Computed values

4H-SiC (P63mc), Be on Si's site next to vanadium (V, which isn't a vacancy) on Si's site, 4H polytype, charge 0, spin 1/2, on the hexagonal site of Si and the quasi-cubic site of Si, about C1 symmetry, nucleus: C with 3 Si at 1.86 Å, with the most spin | HSE06 | principal ¹³C hyperfine coupling constant of smallest magnitude: 16.5 MHz | principal ¹³C hyperfine coupling constant of intermediate magnitude: 16.6 MHz | largest-magnitude principal component of the carbon-13 HFC tensor: 168 MHz | core-polarization contribution to the ¹³C isotropic hyperfine coupling constant: -57.8 MHz
cubic diamond (C), substitutional Ag impurity, charge -2, spin 1/2, about Cs symmetry, nucleus: C with 4 C at 1.52 to 1.55 Å, 2.32 Å from the atom with the most spin, mean of 2 alike | HSE06 | principal ¹³C hyperfine coupling constant of smallest magnitude: 30.4 MHz | principal ¹³C hyperfine coupling constant of intermediate magnitude: 30.5 MHz | largest-magnitude principal component of the carbon-13 HFC tensor: 40.2 MHz | core-polarization contribution to the ¹³C isotropic hyperfine coupling constant: -2.75 MHz